Q: What does r²SCAN+rVV10 give for Li4CoCuN2 [P6/mmm]?
A: The formation energy is -0.35 eV/atom.

Q: What does r²SCAN+rVV10 give for BaSnGePN₅ [P2₁2₁2₁, orthorhombic]?
A: The formation energy is -0.63 eV/atom.

Q: What does r²SCAN+rVV10 give for CsAgSiTe3 [P2221]?
A: The formation energy is -0.40 eV/atom.

Q: What does r2SCAN give for ScTeSe [C2/m, monoclinic]?
A: The formation energy is -1.38 eV/atom.

Task: estimate the r2SCAN result for Y₂Bi₂O₇ [P2₁, monoclinic].
Answer: formation energy -2.32 eV/atom

Q: What does r2SCAN give for ZrCuPS [P3m1, trigonal]?
A: The formation energy is -1.16 eV/atom.

Q: What does PBEsol give for MoZn₃ [Pm3̄m, cubic]?
A: The formation energy is -0.06 eV/atom.

Task: estimate the r2SCAN result for Rb3MgTiBr9 [P63].
Answer: formation energy -1.75 eV/atom

Task: estimate the r2SCAN result for Si2B2O7 [Pmn21].
Answer: formation energy -2.71 eV/atom

Q: What does r2SCAN give for Ba₂Ti₂Fe₂As₄O [I4/mmm, tetragonal]?
A: The formation energy is -1.30 eV/atom.

Task: estimate the r2SCAN result for LuBeCrO₄ [Pnma, orthorhombic].
Answer: formation energy -2.92 eV/atom

Task: estimate the r²SCAN+rVV10 result for β-SrHfS₃.
Answer: formation energy -2.11 eV/atom

Q: What does r2SCAN give for NaSc₄B₄O₂N [P3̄m1, trigonal]?
A: The formation energy is -1.78 eV/atom.

Q: What does PBEsol give for HgScO₂ [R3̄m, rhombohedral]?
A: The formation energy is -2.20 eV/atom.

Task: estimate the PBEsol result for TiMo2C2 [P-3m1].
Answer: formation energy -0.53 eV/atom

Task: estimate the vdW-DF3-opt2 result for Ta₂In₂CS₂ [R3̄m, rhombohedral].
Answer: formation energy -0.73 eV/atom